First-principles data

Al-terminated D023-ZrAl3(110) slab with adsorbed atomic F, 1.47 nm² cell / r2SCAN+rVV10//rev-vdW-DF2 (remark: not checked against measurements; the surface itself rearranges; lies above a mixture of thinner and denser layers in rev-vdW-DF2) / mean formation energy per adsorbate (8.2 per nm², against F2(g)) -4.58 eV / mean formation energy per adsorbate (10.2 per nm², against F2(g)) -4.61 eV / mean formation energy per adsorbate (12.2 per nm², against F2(g)) -4.68 eV